DFT results

ZnInGaO4 (R3m), Si on Zn's site, ordered model, charge +2, no free-carrier scattering, averaged over directions
functional: HSE06 (partly with r2SCAN force constants) + T-matrix and Boltzmann transport
remark: the same calculation in r2SCAN missed its lab check on dopants that give free carriers; the defect's scattering is probably a little low; the real, disordered material conducts heat much less well
κ_lat(300 K) at a defect concentration of 1×10¹⁷ cm⁻³: 25.4 W/(m K)
lattice thermal conductivity (LTC) with 1 × 10^18 defects/cm^3 at T = 300 K: 25.1 W/(m K)
phonon thermal conductivity at 300 K and a defect density of 1 × 10¹⁹ cm⁻³: 23.5 W/(m K)
lattice thermal conductivity (LTC) with 1 × 10^20 defects/cm^3 at T = 300 K: 17.5 W/(m K)
kL (300 K, defect conc. 1e21 cm⁻³): 9.41 W/(m K)

adsorbate-free W (110) facet, C atom (bonded to 3 H and C; one of 3 alike) of intact adsorbed (2,4-dimethylpentadienyl)(ethylcyclopentadienyl)ruthenium, at a coverage of 0.88/nm²
functional: PBEsol ΔSCF on r2SCAN+rVV10 geometries
remark: not checked against measurements; partly dissociated, with a bond stretched by over 18%
core-level C 1s binding-energy shift (relative to C bonded to 3 H and C in gaseous Ru(EtCp)(dmpd), 1.50 Å from its heavy neighbour, after adding the adsorbate-free surface's work function): -0.35 eV

4H-SiC (P63mc), vacancy of Si next to interstitial H, 4H polytype, charge 0, spin 3/2, on the hexagonal site of Si, about C3v symmetry
functional: PBEsol on HSE06 geometries
remark: a state with opposed spins is lower; not HSE06's ground state
net spin magnetization summed over all C sites: 2.69 electrons
net spin magnetization summed over all H sites: 0.09 electrons
net spin magnetization summed over all Si sites: 0.22 electrons

elementary step *MoOCl3 + *BH2 → *MoOCl2 + *BH2Cl on the Mo(110) surface
functional: r2SCAN+rVV10//rev-vdW-DF2
remark: the same calculation in rev-vdW-DF2 missed its lab check; only an estimate, as no saddle converged
ETS − EIS, with the reactants adsorbed separately as the initial state: 1.27 eV